DFT results

When Ti at the Σ7 symmetric tilt GB with (321) boundary plane and [-111] rotation axis in fcc Rh (lowest-energy site, one solute atom per 0.81 nm²) is calculated with r2SCAN meta-GGA, the r_min(Ti–Rh) measured from the solute is 2.60 Å, the net atomic charge of the Ti solute (Bader) is 1.56 e, the Hirshfeld magnetic moment of the Ti solute is 0.00 μB and the volume of the Voronoi polyhedron around the Ti solute is 14.6 Å^3.